First-principles data

BaTeS₃ (Pnma, #62), (001) surface, outermost layer S, subsurface Ba; r2SCAN+rVV10; E_surf 0.42 J/m2
BaPtAuSn₂ (P4/nmm, #129), (100) surface, outermost layer BaPtAuSn₂, subsurface BaPtAuSn₂; r2SCAN; E_surf 0.76 J/m2
CaN₂F₂ (C2/m, #12), (102̄) surface, outermost layer NF, subsurface Ca; r2SCAN+rVV10; E_surf 0.27 J/m2
AgCuAl₂S₄ (I4̄2m, #121), (103) surface, outermost layer a half layer of Ag, subsurface S; r2SCAN; E_surf 0.57 J/m2
Nd2CuO4-type La₂PdO₄, (101) surface, outermost layer a half layer of PdO, subsurface O; r2SCAN; E_surf 1.02 J/m2
half-Heusler MgNiBi, (110) surface, outermost layer MgNiBi, subsurface MgNiBi; r2SCAN; E_surf 0.93 J/m2
Y3FeGa3Ge2 (P-62m), (10-10) surface, ending in Y over Ge; r2SCAN; E_surf 1.21 J/m2
HgZnTe₂ (Pmc2₁, #26), (010) surface, outermost layer HgTe, subsurface Zn; r2SCAN+rVV10; E_surf 0.26 J/m2
MgPd₂Cu (Fm3̄m, #225), (100) surface, outermost layer a half layer of Pd, subsurface MgCu; r2SCAN; E_surf 1.73 J/m2
Sr₄SeS₃ (C2/m, #12), (311̄) surface, outermost layer Sr₄SeS₃, subsurface Sr₄SeS₃; r2SCAN+rVV10; E_surf 0.55 J/m2
ZrCr₂ (I4₁/amd, #141), (110) surface, outermost layer a half layer of Cr, subsurface Zr; r2SCAN; E_surf 2.05 J/m2
Sr6YGa(BO3)6 (R-3), (3-2-12) surface, ending in O over O and 2 O; r2SCAN; E_surf 1.00 J/m2
Ti(CO₃)₂ (P2₁/c, #14), (001) surface, outermost layer a half layer of O, subsurface C, 2 O, Ti, 2 O, C and 2 O; r2SCAN; E_surf 0.55 J/m2
HfRuIrGa (F4̄3m, #216), (110) surface, outermost layer HfRuIrGa, subsurface HfRuIrGa; r2SCAN; E_surf 2.35 J/m2
SrZn₂F₆ (P3̄1m, #162), (101̄0) surface, outermost layer 2 F, subsurface Zn; r2SCAN; E_surf 0.69 J/m2
ErCuSn (P63/mmc), (21-30) surface, ending in half a plane of Er over CuSn; r2SCAN; E_surf 1.42 J/m2
BiMnSnO₆ (P4₂nm, #102), (100) surface, outermost layer O, subsurface 2 O, BiMnSn, 2 O, O, O, 2 O, BiMnSn and 2 O; r2SCAN; E_surf 0.96 J/m2
CuMnInTe3 (Cm), (010) surface, ending in CuMnInTe3 over CuMnInTe3; r2SCAN+rVV10; E_surf 0.47 J/m2
C₆H₈MnO₄ (C2/c, #15), (311̄) surface, outermost layer H (out of HCO), subsurface O (out of H₂O), H, H (out of HC), C (out of HC), 2 H (out of H₂O), C, H, CO (out of HCO) and MnHC₂; r2SCAN+rVV10; E_surf 0.32 J/m2
rhombohedral FeF3 (R-3c), (01-12) surface, ending in half a plane of F over F and Fe; r2SCAN+U; E_surf 0.70 J/m2
Ni(OH)₂ (P3̄m1, #164), (101̄0) surface, outermost layer OH, subsurface Ni; r2SCAN+U+rVV10; E_surf 0.83 J/m2
Ru₆AlSi₅ (Immm, #71), (100) surface, outermost layer Ru₆AlSi₅, subsurface Ru₆AlSi₅; r2SCAN; E_surf 1.96 J/m2
Ru₂Al₃ (I4/mmm, #139), (001) surface, outermost layer Al, subsurface Ru; r2SCAN; E_surf 1.34 J/m2
Tutton salt K₂Ni(SO₄)₂·6H₂O, (102̄) surface, outermost layer a half layer of H, subsurface a half layer of H and H; r2SCAN+U; E_surf 0.27 J/m2